LDA predicts that Ga2ScAlO6 (R3) (remark: doubtful: it includes the strain energy of another functional's geometry) has an excess enthalpy over a mechanical mixture of R3c GaAlO3 and R3c GaScO3 of 14.64 meV per atom.